amorphous InGaZnO4 of low density (4.75 g/cm³), In atom (bonded to 5 O and 1 H; to 6 O without the defect; 2.13 Å from the defect) at an O vacancy holding two H (charge 0; as two H on metals; the missing O was bonded to 2 In, 1 Ga and 1 Zn; nearest metals In at 2.0 Å, Ga at 2.3 Å, In at 2.5 Å, Zn at 2.5 Å and Zn at 3.4 Å) by HSE06 on r2SCAN geometries (remark: such values missed their lab check, which had only other elements; a learned potential made the glass) => ¹¹⁵In nuclear quadrupole coupling constant (C_Q) 228 MHz
amorphous In2O3, In atom (neighbours O at 2.13, 2.15, 2.18, 2.18 and 2.36 Å; H at 1.94 Å; nearest metal In at 3.28 Å; 1.94 Å from the defect) at an O vacancy holding one H (charge +1; as H on metal; the missing O was bonded to 4 In; nearest metals In at 2.0 Å, In at 2.1 Å, In at 2.4 Å, In at 2.4 Å and In at 3.7 Å) by r²SCAN (remark: such values missed their lab check, which had only other elements; a learned potential made the glass) => ¹¹⁵In nuclear quadrupole coupling constant (C_Q) -125 MHz, electric field gradient asymmetry parameter 0.47
amorphous In-Ga-Zn oxide (In:Ga:Zn = 3:1:2), In atom (bonded to 5 O and 1 H; to 5 O without the defect; 2.06 Å from the defect) at interstitial H (charge -1; as H on metal; nearest metals In at 1.8 Å, In at 2.1 Å, Zn at 2.6 Å, Ga at 3.1 Å and In at 3.2 Å) by r²SCAN (remark: such values missed their lab check, which had only other elements; a learned potential made the glass; usually not the lowest form at this charge) => ¹¹⁵In nuclear quadrupole coupling constant (C_Q) 210 MHz, electric field gradient asymmetry parameter 0.40
amorphous In-Ga-Zn-O (In:Ga:Zn = 4:1:1), In atom (neighbours O at 2.03, 2.04, 2.22 and 2.60 Å; H at 1.80 Å; nearest metal In at 3.32 Å; 1.8 Å from the defect) at an O vacancy holding one H (charge +1; as H on metal; the missing O was bonded to 4 In; nearest metals In at 2.0 Å, In at 2.1 Å, In at 2.2 Å, In at 2.8 Å and In at 3.7 Å) by LAK on r2SCAN geometries (remark: such values missed their lab check, which had only other elements; a learned potential made the glass) => ¹¹⁵In nuclear quadrupole coupling constant (C_Q) 292 MHz, electric field gradient asymmetry parameter 0.51